Simulation summary

We ran r²SCAN on orthorhombic Pd₄Ni₅ [Immm] and found that its net spin moment is 0.63 μ_B/atom. When cubic Ni₁₂Co₁₇ [I4̄3m] is calculated with r²SCAN, the net spin moment is 1.38 μ_B/atom.